Computed values

| Compound | Case | Functional | Remark | Result |
|---|---|---|---|---|
| H_i in amorphous InGaZnO4 with a low mass density of 4.75 g/cm³ | mean over 3 sites with 1 In + 1 Ga + 1 Zn around the hydroxyl's O | HSE | a learned potential made the glass; not checked against measurements | lowest barrier for a single proton hop to another O in the +1 charge state 0.73 eV |
| hydrogen interstitial (H_i) in a-In-Ga-Zn-O with In:Ga:Zn = 3:2:1 | mean over 5 sites with 1 In + 1 Ga around the hydroxyl's O | HSE | a learned potential made the glass; not checked against measurements | lowest barrier for a single proton hop to another O in the +1 charge state 0.98 eV |
| an interstitial H2 molecule in amorphous In2O3 | mean over sites beside voids | DD-PBE0 | a learned potential made the glass; not checked against measurements | lowest barrier for an elementary H2 migration step at charge 0 0.79 eV; lowest one-step dissociation barrier of H2 to M–H and O–H (charge 0) 0.39 eV |
| H-occupied O vacancy in amorphous Ga-Zn oxide with Ga:Zn = 2:1 | mean over sites | HSE | a learned potential made the glass; not checked against measurements | min. single-hop energy barrier for hydroxyl formation from H bound to metal, charge state +1 1.37 eV; minimum single-hop migration barrier of H among metal sites, q = +1 1.86 eV |
| O vacancy occupied by two H in amorphous In-Zn oxide with In:Zn = 1:2 | mean over sites | r²SCAN | a learned potential made the glass; not checked against measurements | minimum single-hop migration barrier of H among metal sites, q = 0 0.67 eV |
| oxygen vacancy in amorphous mixed In–Ga oxide, metal ratio In:Ga = 3:1 | mean over 5 sites with 4 In around the O site | HSE | a learned potential made the glass; not checked against measurements | E_m,min for one vacancy hop, q = +2 0.60 eV |
| hydrogen interstitial (H_i) in a-In-Ga-Zn-O with In:Ga:Zn = 1:3:2 | mean over 5 sites with 1 Ga around the site | HSE | a learned potential made the glass; not checked against measurements; in r2SCAN it would probably ionise first at some sites | minimum single-hop migration barrier of H among metal sites, q = -1 0.84 eV |
| hydrogen interstitial (H_i) in a-In-Ga-Zn-O with In:Ga:Zn = 1:4:1 | mean over sites | DD-PBE0 | a learned potential made the glass; not checked against measurements; in r2SCAN it would probably ionise first at some sites; a larger cell would probably lower r2SCAN's barrier at some sites | min. single-hop energy barrier for hydroxyl formation from H bound to metal, charge state -1 1.29 eV |